Computed values

MgSrRb2P2 (Ibam) was studied in r²SCAN+rVV10, where its density equals 3.05 g/cm³, its energy above competing phases equals 48 meV/atom and its cohesive energy equals 2.89 eV/atom.
BiMnTaO6 (P-31c) was studied in r²SCAN+U, where its energy above competing phases equals 17 meV/atom.
Within DFT-HSE06, Fe8Si3O16 (Pm) is found to have a calculated band gap of 1.05 eV.
double perovskite TaLuSr2O6 was studied in DD-r²SCANH with spin-orbit coupling, where its excess of the least direct gap over the band gap by DD-r2SCANH equals 0.00 eV.
Within DFT-HSE06, LuNa3Sb2 (Pn-3m) is found to have a calculated least direct gap of 1.87 eV.
In the lab, Te (amorphous) shows a formation enthalpy of 2.7 kcal/mol (298 K, relative to crystalline Te). Within DFT-PBE, trigonal Te (P3_221) is found to have an energy of formation of 0.00 eV/atom.
LiB6C (Amm2) was studied in DFT-PBE, where its volume equals 7.5 Å³/atom.
TcMnO3 (P-1) (double counting: following, kelvin: 600) was studied in PBEsol+DMFT at 600 K, paramagnetic, where its gap of the paramagnet by DMFT equals 0.5 eV, its paramagnet's largest lasting local moment along one axis by DMFT equals 4.8 μB and its largest instantaneous local moment along one axis by DMFT equals 4.81 μB.
Zn2Pt3O8 (R-3m) was studied in DFT-PBE, where its net moment equals 0.00 μB/atom.
Within r²SCAN+U, Mn4AsBr5 (P1) is found to have a density of 4.00 g/cm³ and an energy above competing phases of 21 meV/atom.
HgCaO2 (R-3m) was studied in DD-r²SCANH with spin-orbit coupling, where its excess of the least direct gap over the band gap by DD-r2SCANH equals 0.45 eV.
TiBaO3 (I-43m) was studied in DFT-r2SCAN, where its net moment equals 0.00 μB/atom.
Within DFT-r2SCAN, MnP2 (Pnnm) is found to have a volume that the moments add of 4.42 % and a magnetic deformation of 1.16 %.
Within DFT-r2SCAN, V2H (P4_2) is found to have a density of 5.87 g/cm³, a cohesive energy of 4.02 eV/atom and a states at Fermi level of 0.83 per eV per atom.
PtNiY2 (Pmc2_1) was studied in DFT-r2SCAN, where its volume equals 21.2 Å³/atom.
Within DFT-PBE, GaRh2 (Pnma) is found to have a calculated band gap of 0.00 eV.